Computed values

compound, symmetry, case, method, remark, result
Al3Y2N5, #139, -, DFT-PBEsol, without LO-TO splitting, top optical phonon 854 cm⁻¹
hexagonal Rb3Sb, #194, "[1-100] axis strained by -4.5%, remaining dimensions unchanged", DFT-PBEsol, -, lowest optical phonon at the zone centre (negative if imaginary) 29.92 cm⁻¹